DFT results

Crystal & System & Method & Remark & Result \\
\hline
reaction Ru(CH2CHCHCH2)(PhEt)* → Ru(CH2CHCHCH2)* + PhEt* on Ru(0001) & PhEt: ethylbenzene & optB88-vdW//rev-vdW-DF2 & the same calculation in rev-vdW-DF2 missed its lab check; a bond is so stretched that an adsorbate may be little more than its pieces & activation barrier from the adsorbed reactant 0.27 eV \\
amorphous ternary oxide containing indium and gallium in a mole ratio of 1 to 5 & O atom (bonded to 1 In and 2 Ga; 2.18 Å from the defect) at an O vacancy (charge 0; the missing O was bonded to 4 Ga; nearest metals Ga at 1.9 Å, Ga at 1.9 Å, Ga at 2.4 Å, Ga at 2.8 Å and Ga at 3.1 Å) & DFT (r2SCAN) & such values missed their lab check; a learned potential made the glass; includes a lasting rearrangement of the glass; the sign means little, as η is near 1 & quadrupole coupling C_Q of ¹⁷O 3.74 MHz; field-gradient asymmetry η 0.94 \\